Computed values

When splitting of RuCl₂(CO)₃* into RuCl₂(CO)₂* and CO* on the (0001) face of ruthenium with preadsorbed silicon at 11.8 × 10¹⁴ cm⁻² (supercell area of 1.02 nm²) is calculated with rev-vdW-DF2 (remark: the layer has a lower arrangement that the search missed; the barrier may be too high, as the path starts above the reactants' lowest state; the surface itself rearranges; the layer rearranges into a lower form than its reference), the Ru–C distance in the transition state, breaking bond is 2.87 Å, the TS imaginary mode frequency with a frozen slab (absolute value) is 123 cm^-1, the net Bader charge of the adsorbate at the transition state is -1.60 e and the ZPE difference between transition state and initial state is -0.04 eV. We ran rev-vdW-DF2 on RuCl₂(CO)₃(ads) → RuCl₂(CO)₂(ads) + CO(ads) on mixed-terminated (Al/Ru) RuAl(110) (remark: the barrier may be too low, as DFT didn't follow the whole path; it probably has a faster way to split) and found that its Ru–C distance in the transition state, breaking bond is 2.65 Å, its TS imaginary mode frequency with a frozen slab (absolute value) is 147 cm^-1, its net Bader charge of the adsorbate at the transition state is -2.15 e and its ZPE difference between transition state and initial state is -0.01 eV.